Formula	Space group	System	Theory	Result
rhombohedral SmTlSe<sub>2</sub>	R-3m, rhombohedral	-	DFT-HSE06	average DOS within approximately ±0.2 eV of the Fermi level 0.853 states/eV per atom; spin polarisation near the Fermi level 71.33 %; maximum spin magnetic moment on a single atom 5.493 μ_B
monoclinic BiSb<sub>3</sub>Te<sub>6</sub>	Pm, monoclinic	-	AK13	harmonic mean of the directional hole effective masses 0.121 m0
monoclinic Ca<sub>4</sub>Cu<sub>3</sub>AuGa<sub>2</sub>	Cm, monoclinic	(001) plane strained biaxially by +1%	DFT-PBEsol	average volume per atom 21 A^3/atom
ScGaAlN3	P3m1	-1.5% biaxial strain in the (0001) plane	DFT-r2SCAN	ε<sub>zz</sub> (z normal to the (0001) plane) 0.517 %